First-principles data

Within HSE06@PBE, TaPO5 in C2/c is found to have a calculated direct band gap of 5.573 eV.
Within HSE06@PBE, CdZnSnO4 in Imma (-4.5% uniaxial deformation along [100], cell otherwise fixed) is found to have a calculated direct band gap of 2.219 eV.